DFT results

| compound | system | functional | remark | result |
|---|---|---|---|---|
| aqueous reaction with reactants H2O2 and GeH2(GeH3)2 and products H2O and GeH(OH)(GeH3)2 | non-ionized species at 1 mol·L⁻¹ in pure water, solvent not modeled explicitly | DLPNO-CCSD(T)/CBS//B3LYP-D4 plus ωB97M-V/SMD solvation | checked against only a few measurements | ΔG_rxn at 25 °C -360.8 kJ/mol |
| the aqueous reaction Br2 + Al(OH)2(SbH2)(H2O) → SbH2Br + AlBr(OH)2(H2O) | undissociated molecules at 1 mol/L in pure water, no explicit solvent | ωB97M-V/SMD//B3LYP-D4 | checked against only a few measurements | ΔG_rxn at 25 °C -310.8 kJ/mol; reaction energy (electronic, no ZPE or thermal corrections) -312.0 kJ/mol |
| transformation of SiF(NHSiH3)3 plus H2SO4 into SiH3(NH2) plus SiF(NHSiH3)2(OS(O)2(OH)) under aqueous conditions | non-ionized species at 1 mol·L⁻¹ in pure water, solvent not modeled explicitly | LC-ωPBE-D3(BJ)/SMD//B3LYP-D4 | checked against only a few measurements | ΔG_rxn at 25 °C -32.2 kJ/mol |
| aqueous reaction with reactants NH3 and Si(OH)2(OSiH3)2 and products Si(OH)2(NH2)(OSiH3) and SiH3(OH) | non-ionized species at 1 mol·L⁻¹ in pure water, solvent not modeled explicitly | DLPNO-CCSD(T)/CBS//B3LYP-D4 plus ωB97M-V/SMD solvation | checked against only a few measurements | ΔG_rxn at 25 °C 53.1 kJ/mol |
| the aqueous reaction HF + SiH(OH)(SiH3)2 → SiHF(OH)(SiH3) + SiH4 | undissociated molecules at 1 mol/L in pure water, no explicit solvent | r²SCAN-D4/SMD//B3LYP-D4 | checked against only a few measurements; the continuum hydrates HF too weakly | ΔG_rxn at 25 °C -137.8 kJ/mol |
| the aqueous reaction H3PO4 + Ga(OH)2(PH2)(H2O) → P(O)(OH)2(OGa(OH)2(H2O)) + PH3 | undissociated molecules at 1 mol/L in pure water, no explicit solvent | ωB97M-V/SMD//B3LYP-D4 | checked against only a few measurements | ΔG_rxn at 25 °C -54.9 kJ/mol; reaction energy (electronic, no ZPE or thermal corrections) -61.0 kJ/mol |
| the aqueous reaction CH3C(O)OOH + Si(OH)(GeH3)(SiH3)2 → CH3COOH + Si(OH)(GeH3)(SiH3)(OSiH3) | undissociated molecules at 1 mol/L in pure water, no explicit solvent | ωB97M-V/SMD//B3LYP-D4 | checked against only a few measurements | ΔG_rxn at 25 °C -522.1 kJ/mol; reaction energy (electronic, no ZPE or thermal corrections) -528.4 kJ/mol |
| reaction HCl + Sn(OH)3(OGa(OH)2(H2O)) → GaCl(OH)2(H2O) + Sn(OH)4 in aqueous solution | non-ionized species at 1 mol·L⁻¹ in pure water, solvent not modeled explicitly | ωB97M-V/C-PCM//B3LYP-D4 | checked against only a few measurements | ΔG_rxn at 25 °C -58.8 kJ/mol |
| aqueous reaction H2O2 + [Si(OH)3(OIn(OH)3)]⁻ → [In(OH)3(OOH)]⁻ + Si(OH)4 | non-ionized species at 1 mol·L⁻¹ in pure water, solvent not modeled explicitly | ωB97M-V/SMD//B3LYP-D4 | checked against only a few measurements | ΔG_rxn at 25 °C 23.0 kJ/mol; reaction energy (electronic, no ZPE or thermal corrections) 39.8 kJ/mol |
| aqueous reaction with reactants H2O and SiH(OH)(SiH3)2 and products Si(OH)2(SiH3)2 and H2 | non-ionized species at 1 mol·L⁻¹ in pure water, solvent not modeled explicitly | ωB97M-V/SMD//B3LYP-D4 | checked against only a few measurements | ΔG_rxn at 25 °C -73.5 kJ/mol; reaction energy (electronic, no ZPE or thermal corrections) -62.2 kJ/mol |
| the aqueous reaction HF + GeF(OH)2(SiH3) → GeF2(OH)2 + SiH4 | undissociated molecules at 1 mol/L in pure water, no explicit solvent | r²SCAN-D4/SMD//B3LYP-D4 | checked against only a few measurements; the continuum hydrates HF too weakly | ΔG_rxn at 25 °C -36.5 kJ/mol |
| aqueous reaction with reactants CH3C(O)OOH and GeF(SiH3)3 and products CH3COOH and GeF(SiH3)2(OSiH3) | non-ionized species at 1 mol·L⁻¹ in pure water, solvent not modeled explicitly | DLPNO-CCSD(T)/CBS//B3LYP-D4 plus ωB97M-V/SMD solvation | checked against only a few measurements | ΔG_rxn at 25 °C -446.5 kJ/mol |
| aqueous reaction with reactants H2O and Ga(OH)2(AsH2)(H2O) and products AsH3 and Ga(OH)3(H2O) | non-ionized species at 1 mol·L⁻¹ in pure water, solvent not modeled explicitly | LC-ωPBE-D3(BJ)/SMD//B3LYP-D4 | checked against only a few measurements | ΔG_rxn at 25 °C -3.9 kJ/mol |
| aqueous reaction with reactants HF and SiH(NH2)2(SiH3) and products SiHF(NH2)2 and SiH4 | non-ionized species at 1 mol·L⁻¹ in pure water, solvent not modeled explicitly | DLPNO-CCSD(T)/CBS//B3LYP-D4 plus ωB97M-V/SMD solvation | checked against only a few measurements; the continuum hydrates HF too weakly | ΔG_rxn at 25 °C -163.2 kJ/mol |
| the aqueous reaction SiF(OSiH3)3 + H3PO4 → SiF(OSiH3)2(OP(O)(OH)2) + SiH3(OH) | undissociated molecules at 1 mol/L in pure water, no explicit solvent | r²SCAN-D4/SMD//B3LYP-D4 | checked against only a few measurements | ΔG_rxn at 25 °C 16.6 kJ/mol |
| the aqueous reaction SiF3(NHSiH3) + NH3 → SiH3(NH2) + SiF3(NH2) | undissociated molecules at 1 mol/L in pure water, no explicit solvent | LC-ωPBE-D3(BJ)/SMD//B3LYP-D4 | checked against only a few measurements | ΔG_rxn at 25 °C 0.6 kJ/mol |
| aqueous reaction with reactants HF and SiF2(OH)(NHSiH3) and products SiH3(NH2) and SiF3(OH) | non-ionized species at 1 mol·L⁻¹ in pure water, solvent not modeled explicitly | r²SCAN-D4/SMD//B3LYP-D4 | checked against only a few measurements; the continuum hydrates HF too weakly | ΔG_rxn at 25 °C -58.7 kJ/mol |
| aqueous reaction H2O + H12N4O2Si4 (SMILES O[Si]1(O)N[SiH2]N[SiH2]N[SiH2]N1) → Si(OH)3(NHSiH2NHSiH2NHSiH2NH2) | non-ionized species at 1 mol·L⁻¹ in pure water, solvent not modeled explicitly | LC-ωPBE-D3(BJ)/SMD//B3LYP-D4 | checked against only a few measurements | ΔG_rxn at 25 °C -12.3 kJ/mol |
| aqueous reaction with reactants H2O and SiH2(OH)(GeH3) and products SiH2(OH)2 and GeH4 | non-ionized species at 1 mol·L⁻¹ in pure water, solvent not modeled explicitly | PBE0-D3(BJ)/SMD//B3LYP-D4 | checked against only a few measurements | ΔG_rxn at 25 °C -85.8 kJ/mol |
| the aqueous reaction HF + SiF(OH)3 → H2O + SiF2(OH)2 | undissociated molecules at 1 mol/L in pure water, no explicit solvent | PBE0-D3(BJ)/SMD//B3LYP-D4 | checked against only a few measurements; the continuum hydrates HF too weakly | ΔG_rxn at 25 °C -27.6 kJ/mol |
| the aqueous reaction CH3C(O)OOH + Ge(GeH3)3(SiH2OH) → CH3COOH + Ge(GeH3)3(OSiH2OH) | undissociated molecules at 1 mol/L in pure water, no explicit solvent | PBE0-D3(BJ)/SMD//B3LYP-D4 | checked against only a few measurements | ΔG_rxn at 25 °C -418.8 kJ/mol |
| the aqueous reaction HF + SiH(OSiH3)3 → SiF(OSiH3)3 + H2 | undissociated molecules at 1 mol/L in pure water, no explicit solvent | r²SCAN-D4/SMD//B3LYP-D4 | checked against only a few measurements; the continuum hydrates HF too weakly | ΔG_rxn at 25 °C -126.5 kJ/mol |
| aqueous reaction with reactants NH2OH and Ge(OH)2(GeH3)2 and products Ge(OH)2(GeH3)(ONH2) and GeH4 | non-ionized species at 1 mol·L⁻¹ in pure water, solvent not modeled explicitly | PBE0-D3(BJ)/SMD//B3LYP-D4 | checked against only a few measurements | ΔG_rxn at 25 °C -4.3 kJ/mol |
| aqueous reaction with reactants H2O and SiH(OH)(PH2)(SiH3) and products Si(OH)2(PH2)(SiH3) and H2 | non-ionized species at 1 mol·L⁻¹ in pure water, solvent not modeled explicitly | ωB97M-V/SMD//B3LYP-D4 | checked against only a few measurements | ΔG_rxn at 25 °C -79.2 kJ/mol; reaction energy (electronic, no ZPE or thermal corrections) -67.0 kJ/mol |